Simulation summary

crystal & space group & functional & magnetic moment per atom [μB per atom] \\
\hline
HfTcBeB & Amm2, no. 38 & r²SCAN & 0.0 \\